1. orthorhombic Ga4Zn3Ca2Si in C222, indium substitutional on gallium (In_Ga) (site 2 of 3), 1 in 12: DFT-r2SCAN a 5.860 Å, b 5.855 Å, c 11.03 Å, average distance from the dopant site to its 4 nearest neighbors 2.680 Å, change in cell volume per atom 1.664 %
2. hexagonal FeNbB4 in P6/mmm: DFT-r2SCAN a 3.087 Å, c 5.873 Å
3. tetragonal Au5Pt4 in I4/mmm: DFT-r2SCAN a 8.626 Å, c 3.985 Å
4. Mg3CdSn2O8 in C2/m, In substituting for Sn, 1 in 4: DFT-r2SCAN a 10.68 Å, b 6.279 Å, c 6.132 Å, average distance from the dopant site to its 6 nearest neighbors 2.174 Å, change in cell volume per atom 0.027 %
5. Co2AgAl2 in R3m: DFT-r2SCAN a 2.737 Å, c 31.46 Å
6. rhombohedral Ga2Ag3 in R-3: DFT-r2SCAN a 7.492 Å, c 16.35 Å, density 8.706 g cm⁻³, avg. NN distance rNN 2.600 Å, closest atom–atom distance 2.531 Å
7. monoclinic ordered HfS0.5Se1.25Te0.25 in Pm: r2SCAN+D3(BJ) a 6.489 Å, b 3.756 Å, c 12.58 Å
8. perovskite lanthanum indate, gallium substitutional on indium (Ga_In), 1 in 8: DFT-r2SCAN a 5.904 Å, b 8.197 Å, c 5.711 Å, average distance from the dopant site to its 6 nearest neighbors 2.036 Å, change in cell volume per atom -1.821 %
9. rhombohedral Al5GaP6 in R3, lead substitutional on aluminum (Pb_Al) (site 2 of 3), 1 in 20: DFT-r2SCAN a 6.730 Å, c 19.15 Å, average distance from the dopant site to its 4 nearest neighbors 2.670 Å, change in cell volume per atom 1.704 %
10. SrRuO3 in I4/mcm, Si substituting for Ru, 1 in 8: DFT-r2SCAN a 5.485 Å, c 7.875 Å, average distance from the dopant site to its 6 nearest neighbors 1.830 Å, change in cell volume per atom -2.347 %
11. orthorhombic NiRh3 in Pmmm: DFT-PBEsol a 2.653 Å, b 3.682 Å, c 5.244 Å, density 11.91 g cm⁻³, avg. NN distance rNN 2.587 Å, closest atom–atom distance 2.560 Å
12. Zr2Ni3CuGa2 in P3m1: DFT-r2SCAN a 4.097 Å, c 8.023 Å